Simulation summary

CaZn2O3 (space group Immm)
functional: LDA
transverse speed of sound in a polycrystal: 3.442 km/s
elastic Debye temperature: 516.0 K